## Si-I, nearest-neighbor O_i–Se_Si pair, charge 0, Cs symmetry, local vibrational mode: the highest of 2, an asymmetric Si-O-Si stretch
PBEsol at r2SCAN's lattice results
ω_harm (64-site cell, 1 k-point): 1064 cm-1